Simulation summary

crystal  symmetry  method  ΔHf [eV per atom]
IrCuAl₂  No. 123  PET-OMat-S (machine-learned potential)  -0.57